Calculated properties

formula; case; theory; remark; Q_Bader of Hf (ground state) [e]; q_Bader(Hf) with the core hole (hole charge included) [e]
bare (-111) surface of monoclinic HfO2; "surface Hf atom (bonded to 5 O, and to F of the adsorbate; 1.1 Å below the adsorbate-free surface's top heavy atom) beside reacted F2 (split into 2 × F (on Hf)), areal coverage of 0.76 per square nanometer"; r2SCAN on r2SCAN+rVV10 geometries; other products may be lower; 2.66; 2.81